Simulation summary

Li4Zn4AsP3 (space group P-43m)
functional: DFT-HSE06
remark: doubtful: it includes the strain energy of another functional's geometry
energy of mixing from LiZnP and LiZnAs in the F-43m structure: 3.562 meV/atom